GdRh₄B₄ (#137) | DFT (r2SCAN) | net moment: 0.00 μB per atom